First-principles data

## FeCo₂Pt, (100) thin film, about 7 Å thick, with Ru for the outermost Fe
HISS results
net magnetization: 1.80 Bohr magnetons per atom

## MnRuRhGe (space group F-43m)
v2-sregTM results
net magnetization: 1.01 Bohr magnetons per atom

## NiSnO₃ (space group R-3)
hybrid DFT (HSE06) results
net magnetization: 0.40 Bohr magnetons per atom

## ScMn₃Ni₆Cu₆ (space group R3)
DFT (r2SCAN) results
net magnetization: 0.81 Bohr magnetons per atom

## rock-salt GdP
OFR2 results
net magnetization: 3.49 Bohr magnetons per atom

## Ni₈Te (space group I4/mmm)
DFT (r2SCAN) results
net magnetization: 0.42 Bohr magnetons per atom

## Hf₂MnO₃ (space group P-62c)
SOGGA11 results
net magnetization: 0.54 Bohr magnetons per atom

## CoAg₂Cu₃ (space group P-3m1)
PBEsol+SOC results
net magnetization: 0.26 Bohr magnetons per atom

## VPtS₄ (space group C2/m), two-dimensional (2D) nanosheet, 2 layers
r2SCAN+rVV10 results
net magnetization: 0.17 Bohr magnetons per atom

## YFe₄Si₂ (space group P4₂/mnm)
DFT-LDA results
net magnetization: 0.53 Bohr magnetons per atom

## BaCoSe₂O₈ (space group C2/m)
WC results
net magnetization: 0.25 Bohr magnetons per atom

## Co₃PtNi₂, (100) thin film, about 11 Å thick (on the ordered crystal's own axes), with Pd for the outermost Ni
DFT (PBEsol) results
net magnetization: 1.13 Bohr magnetons per atom

## La₂CrNiO₆ (space group R-3)
AM05 results
net magnetization: 0.40 Bohr magnetons per atom

## Fe₂Pd₃Ni(100) surface (space group C2/m), 15.8 Å film
hybrid DFT (HSE06) results
net magnetization: 1.45 Bohr magnetons per atom

## La₃Fe₂B₂N₃(100) surface (space group I4/mmm), 7.3 Å film
hybrid DFT (HSE06) results
net magnetization: 0.45 Bohr magnetons per atom

## FeCoNi(110) surface (space group P4/mmm), 5.2 Å film
DFT (PBEsol) results
net magnetization: 1.75 Bohr magnetons per atom